First-principles data

formula & symmetry & system & method & remark & defect formation energy [eV] \\
\hline
Zn$_{2}$Cd$_{2}$MgSe$_{5}$ & R3m, No. 160 & neutral missing selenium atom (next to 1 Cd and 3 Mg), 40 atoms per supercell, pure elements as reference & PBEsol+D3(BJ) & doubtful: it includes the strain energy of another functional's geometry & 3.62 \\